Relaxed structures from a DFT study of P on N's site at the perfect basal screw dislocation in GaN (P63mc)

They can include metastable forms and reference structures, such as a clean host or a free molecule. Learned potentials proposed many of the starting structures, and made any amorphous part.

The defect in the perfect supercell (Ga288N287P, charge -2), relaxed in r2SCAN:
576
Lattice="16.5425 -15.5511 0 16.5425 15.5511 0 0 0 12.7345" pbc="T T T"
N 20.231 -10.984 0
Ga 18.381 -10.37 0.002
N 12.863 -8.409 0
N 18.381 -8.415 0.001
N 23.896 -8.415 0
Ga 9.189 -7.778 0
Ga 14.703 -7.776 0.001
Ga 20.219 -7.775 -0.001
N 9.191 -5.825 0
N 14.704 -5.823 0.001
N 20.218 -5.822 0
N 25.732 -5.826 0
Ga 7.353 -5.187 0
Ga 12.866 -5.186 0
Ga 18.38 -5.185 0.001
Ga 23.895 -5.185 0
N 7.354 -3.234 0.001
N 12.867 -3.233 0
N 18.38 -3.233 0
N 23.891 -3.233 -0.001
Ga 9.192 -2.595 0.001
Ga 14.705 -2.596 0
Ga 20.217 -2.596 0
Ga 25.729 -2.596 -0.001
N 9.198 -0.642 0.001
N 14.707 -0.643 0.001
N 20.216 -0.643 0
Ga 7.362 -0.003 0.001
Ga 12.87 -0.005 0.001
Ga 18.379 -0.006 0
Ga 23.886 -0.005 -0.001
N 12.868 1.947 0
N 18.38 1.946 0
N 23.89 1.948 -0.001
N 7.357 1.952 -0.001
Ga 9.195 2.589 0
Ga 14.705 2.584 0
Ga 20.217 2.583 0
Ga 25.726 2.59 -0.001
N 9.193 4.542 0
N 14.704 4.536 0
N 20.219 4.535 -0.001
N 25.731 4.543 0
Ga 7.357 5.184 0
Ga 12.865 5.174 0
Ga 18.381 5.171 -0.001
Ga 23.893 5.179 0
N 12.861 7.125 -0.001
N 23.895 7.132 0
Ga 9.191 7.773 0
Ga 20.228 7.752 -0.001
Ga 14.696 12.951 0.006
N 15.573 -13.532 1.592
Ga 17.461 -12.988 1.592
N 11.944 -11.003 1.592
N 17.461 -11.019 1.592
Ga 15.624 -10.371 1.592
Ga 21.148 -10.353 1.592
N 10.107 -8.415 1.592
N 15.624 -8.416 1.592
N 21.141 -8.404 1.592
Ga 11.944 -7.773 1.592
Ga 17.461 -7.776 1.592
Ga 22.979 -7.773 1.592
N 6.435 -5.827 1.592
N 11.947 -5.822 1.592
N 17.461 -5.824 1.592
N 22.977 -5.821 1.592
Ga 10.109 -5.186 1.592
Ga 15.623 -5.186 1.592
Ga 21.137 -5.186 1.592
Ga 26.651 -5.188 1.592
N 4.591 -3.233 1.592
N 10.111 -3.233 1.592
N 15.624 -3.233 1.592
N 21.136 -3.234 1.592
N 26.645 -3.235 1.592
Ga 6.431 -2.593 1.592
Ga 11.949 -2.596 1.592
Ga 17.461 -2.596 1.592
Ga 22.973 -2.596 1.592
Ga 28.483 -2.596 1.592
P 0.916 -0.659 1.592
N 6.44 -0.639 1.592
N 11.952 -0.643 1.592
N 17.462 -0.644 1.592
N 22.97 -0.643 1.592
N 28.467 -0.639 1.592
Ga 4.598 0.002 1.592
Ga 10.115 -0.004 1.592
Ga 15.624 -0.006 1.592
Ga 21.134 -0.006 1.592
Ga 26.632 -0.002 1.592
Ga 31.927 0.087 1.592
N 10.112 1.949 1.592
N 15.624 1.946 1.592
N 21.135 1.947 1.592
N 4.597 1.959 1.592
N 26.643 1.952 1.592
Ga 6.44 2.591 1.592
Ga 11.949 2.585 1.592
Ga 17.461 2.583 1.592
Ga 22.973 2.585 1.592
Ga 28.48 2.595 1.592
N 6.439 4.545 1.592
N 11.947 4.537 1.592
N 17.462 4.536 1.592
N 22.977 4.537 1.592
Ga 10.111 5.18 1.592
Ga 15.623 5.172 1.592
Ga 21.139 5.169 1.592
Ga 26.648 5.183 1.592
N 10.108 7.132 1.592
N 15.62 7.125 1.592
N 21.143 7.119 1.592
Ga 11.947 7.768 1.592
Ga 17.462 7.754 1.592
Ga 22.977 7.77 1.592
N 11.946 9.721 1.592
N 17.461 9.71 1.592
Ga 15.592 10.3 1.592
Ga 21.138 10.359 1.592
N 15.575 12.235 1.591
Ga 17.461 12.68 1.591
N 18.407 -13.531 3.224
Ga 14.682 -12.929 3.201
N 14.697 -10.984 3.192
N 20.231 -10.984 3.185
Ga 12.858 -10.359 3.185
Ga 18.381 -10.37 3.182
N 12.863 -8.409 3.183
N 18.381 -8.415 3.183
N 23.896 -8.415 3.184
Ga 9.189 -7.778 3.184
Ga 14.703 -7.776 3.182
Ga 20.219 -7.775 3.185
N 9.191 -5.825 3.184
N 14.704 -5.823 3.183
N 20.218 -5.822 3.184
N 25.732 -5.826 3.184
Ga 7.353 -5.187 3.184
Ga 12.866 -5.186 3.184
Ga 18.38 -5.185 3.183
Ga 23.895 -5.185 3.184
N 7.354 -3.234 3.182
N 12.867 -3.233 3.183
N 18.38 -3.233 3.183
N 23.891 -3.233 3.184
N 29.398 -3.238 3.186
Ga 3.676 -2.601 3.191
Ga 9.192 -2.595 3.183
Ga 14.705 -2.596 3.183
Ga 20.217 -2.596 3.184
Ga 25.729 -2.596 3.185
N 3.747 -0.641 3.228
N 9.198 -0.642 3.183
N 14.706 -0.643 3.184
N 20.216 -0.643 3.184
N 25.721 -0.642 3.186
N 31.168 -0.641 3.218
Ga 7.362 -0.003 3.183
Ga 12.87 -0.005 3.183
Ga 18.379 -0.006 3.184
Ga 23.886 -0.004 3.185
Ga 29.349 0.002 3.208
N 12.868 1.947 3.184
N 18.38 1.946 3.184
N 23.89 1.948 3.184
N 7.357 1.952 3.184
N 29.392 1.958 3.188
Ga 3.704 2.623 3.191
Ga 9.195 2.589 3.184
Ga 14.705 2.584 3.184
Ga 20.217 2.583 3.184
Ga 25.726 2.59 3.185
N 9.193 4.542 3.185
N 14.704 4.536 3.184
N 20.219 4.535 3.185
N 25.731 4.543 3.184
Ga 7.357 5.184 3.184
Ga 12.865 5.174 3.184
Ga 18.381 5.171 3.185
Ga 23.893 5.179 3.184
N 12.861 7.125 3.185
N 18.382 7.124 3.186
N 23.895 7.132 3.184
Ga 9.191 7.773 3.184
Ga 14.699 7.752 3.191
Ga 20.228 7.752 3.185
N 14.693 9.7 3.198
N 20.237 9.699 3.186
Ga 18.397 10.299 3.209
Ga 12.861 10.36 3.186
N 18.406 12.234 3.223
Ga 14.696 12.951 3.178
Ga 1.959 0.087 3.381
N 15.624 -13.592 4.773
Ga 17.456 -12.927 4.797
N 11.942 -11.004 4.778
N 17.457 -10.983 4.784
Ga 15.618 -10.352 4.782
Ga 21.145 -10.358 4.78
N 10.108 -8.416 4.776
N 15.622 -8.404 4.777
N 21.14 -8.408 4.778
Ga 11.945 -7.775 4.777
Ga 17.463 -7.775 4.774
Ga 22.979 -7.774 4.776
N 6.438 -5.829 4.777
N 11.947 -5.823 4.776
N 17.462 -5.822 4.775
N 22.976 -5.823 4.776
Ga 10.11 -5.186 4.776
Ga 15.623 -5.186 4.775
Ga 21.138 -5.185 4.775
Ga 26.649 -5.188 4.777
N 4.605 -3.239 4.78
N 10.111 -3.234 4.774
N 15.624 -3.234 4.775
N 21.136 -3.233 4.775
N 26.645 -3.236 4.777
Ga 6.442 -2.598 4.779
Ga 11.949 -2.595 4.775
Ga 17.461 -2.596 4.775
Ga 22.973 -2.596 4.776
Ga 28.482 -2.598 4.778
N 0.925 -0.641 4.846
N 6.471 -0.645 4.789
N 11.953 -0.643 4.775
N 17.461 -0.644 4.775
N 22.97 -0.643 4.777
N 28.456 -0.645 4.795
Ga 4.65 0.003 4.807
Ga 10.117 -0.004 4.775
Ga 15.624 -0.006 4.775
Ga 21.133 -0.006 4.776
Ga 26.628 -0.002 4.784
Ga 32.165 0.002 4.772
N 10.113 1.949 4.775
N 15.624 1.947 4.775
N 21.135 1.947 4.776
N 4.611 1.958 4.783
N 26.641 1.951 4.778
Ga 6.447 2.596 4.78
Ga 11.95 2.587 4.776
Ga 17.461 2.583 4.776
Ga 22.973 2.586 4.776
Ga 28.477 2.595 4.781
N 6.439 4.548 4.777
N 11.948 4.539 4.777
N 17.462 4.535 4.777
N 22.976 4.539 4.776
Ga 10.112 5.181 4.776
Ga 15.623 5.169 4.778
Ga 21.138 5.173 4.778
Ga 26.647 5.183 4.777
N 10.109 7.133 4.776
N 15.621 7.119 4.78
N 21.141 7.124 4.779
Ga 11.946 7.77 4.777
Ga 17.458 7.751 4.783
Ga 22.977 7.769 4.777
N 11.943 9.723 4.779
N 17.455 9.699 4.79
Ga 15.624 10.36 4.775
Ga 21.144 10.359 4.778
N 15.627 12.319 4.769
Ga 17.47 12.95 4.775
N 18.386 -13.591 6.375
Ga 14.701 -12.96 6.369
N 14.702 -11.006 6.369
N 20.221 -11.001 6.368
Ga 12.864 -10.367 6.369
Ga 18.384 -10.356 6.371
N 12.866 -8.415 6.367
N 18.383 -8.406 6.369
N 23.896 -8.414 6.368
Ga 9.19 -7.779 6.368
Ga 14.703 -7.772 6.369
Ga 20.221 -7.771 6.369
N 9.193 -5.826 6.368
N 14.704 -5.821 6.368
N 20.219 -5.82 6.368
N 25.731 -5.825 6.369
Ga 7.356 -5.189 6.369
Ga 12.866 -5.185 6.367
Ga 18.38 -5.185 6.367
Ga 23.894 -5.186 6.368
N 7.36 -3.237 6.369
N 12.868 -3.233 6.366
N 18.379 -3.233 6.367
N 23.891 -3.234 6.368
N 29.409 -3.233 6.367
Ga 3.681 -2.597 6.369
Ga 9.197 -2.596 6.368
Ga 14.706 -2.596 6.367
Ga 20.217 -2.596 6.367
Ga 25.728 -2.596 6.369
N 3.69 -0.639 6.376
N 9.209 -0.643 6.371
N 14.708 -0.643 6.367
N 20.215 -0.643 6.367
N 25.718 -0.643 6.374
N 31.242 -0.638 6.366
Ga 1.849 0.004 6.407
Ga 7.378 -0.001 6.375
Ga 12.871 -0.005 6.366
Ga 18.378 -0.006 6.367
Ga 23.884 -0.004 6.37
Ga 29.402 -0.003 6.369
N 12.869 1.948 6.367
N 18.379 1.946 6.367
N 23.889 1.949 6.368
N 7.364 1.952 6.37
N 29.405 1.952 6.367
Ga 3.683 2.598 6.37
Ga 9.2 2.591 6.369
Ga 14.706 2.584 6.368
Ga 20.217 2.584 6.368
Ga 25.726 2.59 6.37
N 9.194 4.543 6.369
N 14.704 4.536 6.369
N 20.219 4.535 6.369
N 25.73 4.542 6.369
Ga 7.358 5.185 6.369
Ga 12.868 5.179 6.368
Ga 18.381 5.172 6.369
Ga 23.893 5.18 6.368
N 12.867 7.132 6.367
N 18.383 7.123 6.371
N 23.896 7.132 6.368
Ga 9.192 7.774 6.368
Ga 14.704 7.77 6.368
Ga 20.219 7.766 6.368
N 14.704 9.724 6.368
N 20.221 9.719 6.368
Ga 12.866 10.364 6.367
Ga 18.382 10.358 6.37
N 18.386 12.311 6.37
Ga 14.706 12.959 6.364
N 15.625 -13.598 7.959
Ga 17.462 -12.95 7.959
N 11.945 -11.008 7.959
N 17.461 -10.998 7.959
Ga 15.621 -10.365 7.959
Ga 21.142 -10.364 7.959
N 10.11 -8.417 7.959
N 15.623 -8.412 7.959
N 21.14 -8.412 7.959
Ga 11.947 -7.777 7.959
Ga 17.46 -7.771 7.959
Ga 22.977 -7.775 7.959
N 6.435 -5.828 7.959
N 11.949 -5.825 7.959
N 17.461 -5.82 7.959
N 22.975 -5.823 7.959
Ga 10.112 -5.188 7.959
Ga 15.623 -5.183 7.959
Ga 21.137 -5.184 7.959
Ga 26.652 -5.187 7.959
N 4.602 -3.236 7.959
N 10.115 -3.235 7.959
N 15.623 -3.232 7.959
N 21.135 -3.232 7.959
N 26.651 -3.234 7.959
Ga 6.44 -2.597 7.959
Ga 11.952 -2.595 7.959
Ga 17.461 -2.596 7.959
Ga 22.972 -2.595 7.959
Ga 28.49 -2.595 7.959
N 0.913 -0.647 7.959
N 6.45 -0.642 7.959
N 11.959 -0.643 7.959
N 17.461 -0.643 7.959
N 22.966 -0.643 7.959
N 28.484 -0.641 7.959
Ga 4.615 0 7.959
Ga 10.125 -0.002 7.959
Ga 15.624 -0.006 7.959
Ga 21.131 -0.005 7.959
Ga 26.645 -0.004 7.959
Ga 32.162 -0.003 7.959
N 15.623 1.945 7.959
N 21.134 1.947 7.959
N 4.604 1.955 7.959
N 10.117 1.95 7.959
N 26.648 1.95 7.959
Ga 6.442 2.593 7.959
Ga 11.953 2.589 7.959
Ga 17.46 2.583 7.959
Ga 22.971 2.588 7.959
Ga 28.486 2.59 7.959
N 6.437 4.546 7.959
N 11.95 4.541 7.959
N 17.46 4.535 7.959
N 22.974 4.54 7.959
Ga 10.114 5.182 7.959
Ga 15.624 5.177 7.959
Ga 21.137 5.177 7.959
Ga 26.65 5.181 7.959
N 10.111 7.135 7.959
N 15.623 7.13 7.959
N 21.139 7.129 7.959
Ga 11.948 7.773 7.959
Ga 17.462 7.767 7.959
Ga 22.976 7.77 7.959
N 11.947 9.726 7.959
N 17.461 9.72 7.959
Ga 15.624 10.363 7.959
Ga 21.14 10.361 7.959
N 15.623 12.318 7.959
Ga 17.463 12.951 7.959
N 18.386 -13.591 9.543
Ga 14.701 -12.96 9.549
N 14.702 -11.006 9.549
Ga 12.864 -10.367 9.55
Ga 18.384 -10.356 9.547
N 18.383 -8.406 9.549
Ga 14.703 -7.772 9.549
Ga 20.221 -7.771 9.55
N 25.731 -5.825 9.55
Ga 7.356 -5.189 9.55
N 7.36 -3.237 9.549
N 23.891 -3.234 9.55
Ga 3.681 -2.597 9.549
Ga 9.197 -2.596 9.55
Ga 25.728 -2.596 9.549
N 3.69 -0.639 9.543
N 9.209 -0.643 9.548
N 25.718 -0.643 9.545
Ga 1.848 0.004 9.511
Ga 7.378 -0.001 9.543
Ga 23.884 -0.004 9.548
Ga 29.402 -0.003 9.549
N 23.889 1.949 9.549
N 7.364 1.952 9.548
Ga 3.683 2.598 9.548
Ga 9.2 2.591 9.55
Ga 25.726 2.59 9.548
N 14.704 4.536 9.549
N 25.73 4.542 9.55
Ga 7.358 5.185 9.55
Ga 18.381 5.172 9.549
N 18.383 7.123 9.547
N 23.896 7.132 9.55
Ga 18.382 10.358 9.548
N 18.386 12.311 9.547
N 20.221 -11.001 9.551
N 12.866 -8.415 9.551
N 23.896 -8.414 9.55
Ga 9.19 -7.779 9.55
N 9.193 -5.826 9.55
N 14.704 -5.821 9.551
N 20.219 -5.82 9.551
Ga 12.866 -5.185 9.551
Ga 18.38 -5.185 9.551
Ga 23.894 -5.186 9.55
N 12.868 -3.233 9.551
N 18.379 -3.233 9.551
N 29.409 -3.233 9.551
Ga 14.706 -2.596 9.552
Ga 20.217 -2.596 9.551
N 14.708 -0.643 9.552
N 20.215 -0.643 9.552
N 31.242 -0.638 9.552
Ga 12.871 -0.005 9.552
Ga 18.378 -0.006 9.551
N 12.869 1.948 9.551
N 18.379 1.946 9.551
N 29.405 1.952 9.551
Ga 14.706 2.584 9.55
Ga 20.217 2.584 9.55
N 9.194 4.543 9.55
N 20.219 4.535 9.55
Ga 12.868 5.179 9.551
Ga 23.893 5.18 9.55
N 12.867 7.132 9.55
Ga 9.192 7.774 9.55
Ga 14.704 7.77 9.55
Ga 20.219 7.766 9.55
N 14.704 9.724 9.551
N 20.221 9.719 9.551
Ga 12.866 10.364 9.551
Ga 14.706 12.959 9.554
N 15.624 -13.592 11.145
Ga 17.456 -12.927 11.121
N 11.942 -11.004 11.141
N 17.457 -10.983 11.135
Ga 15.618 -10.352 11.136
Ga 21.145 -10.358 11.139
N 10.108 -8.416 11.142
N 15.622 -8.404 11.14
N 21.14 -8.408 11.14
Ga 11.945 -7.775 11.141
Ga 17.463 -7.775 11.144
Ga 22.979 -7.774 11.142
N 6.438 -5.829 11.141
N 11.947 -5.823 11.142
N 17.462 -5.822 11.143
N 22.976 -5.823 11.143
Ga 10.11 -5.186 11.143
Ga 15.623 -5.186 11.143
Ga 21.138 -5.185 11.143
Ga 26.649 -5.188 11.142
N 4.605 -3.239 11.138
N 10.111 -3.234 11.143
N 15.624 -3.234 11.143
N 21.136 -3.233 11.143
N 26.645 -3.236 11.141
Ga 6.442 -2.598 11.139
Ga 11.949 -2.595 11.143
Ga 17.461 -2.596 11.143
Ga 22.973 -2.596 11.142
Ga 28.482 -2.598 11.14
N 0.925 -0.642 11.072
N 6.471 -0.645 11.13
N 11.953 -0.643 11.143
N 17.461 -0.644 11.143
N 22.97 -0.643 11.142
N 28.456 -0.645 11.123
Ga 4.65 0.003 11.112
Ga 10.117 -0.004 11.144
Ga 15.624 -0.006 11.143
Ga 21.133 -0.006 11.143
Ga 26.628 -0.002 11.134
Ga 32.165 0.002 11.146
N 10.113 1.949 11.143
N 15.624 1.947 11.143
N 21.135 1.947 11.142
N 4.611 1.958 11.135
N 26.641 1.951 11.14
Ga 6.447 2.596 11.138
Ga 11.95 2.587 11.142
Ga 17.461 2.583 11.143
Ga 22.973 2.586 11.142
Ga 28.477 2.595 11.137
N 6.439 4.548 11.141
N 11.948 4.539 11.142
N 17.462 4.535 11.142
N 22.976 4.539 11.143
Ga 10.112 5.181 11.143
Ga 15.623 5.169 11.141
Ga 21.138 5.173 11.141
Ga 26.647 5.183 11.142
N 10.109 7.133 11.142
N 15.621 7.119 11.138
N 21.141 7.124 11.138
Ga 11.946 7.77 11.142
Ga 17.458 7.751 11.135
Ga 22.977 7.769 11.142
N 11.943 9.723 11.14
N 17.455 9.699 11.128
Ga 15.624 10.36 11.144
Ga 21.144 10.359 11.14
N 15.627 12.319 11.149
Ga 17.47 12.95 11.143
Ga 1.958 0.087 12.537
N 18.407 -13.532 12.694
Ga 14.682 -12.929 12.716
N 14.697 -10.984 12.726
Ga 12.858 -10.359 12.733
N 29.398 -3.238 12.732
Ga 3.676 -2.601 12.726
N 3.747 -0.641 12.69
N 25.721 -0.642 12.732
N 31.168 -0.641 12.7
Ga 29.349 0.002 12.711
N 29.392 1.958 12.729
Ga 3.704 2.623 12.727
N 18.382 7.124 12.732
Ga 14.699 7.752 12.727
N 14.693 9.7 12.72
N 20.238 9.699 12.732
Ga 18.397 10.299 12.709
Ga 12.861 10.36 12.732
N 18.406 12.233 12.694
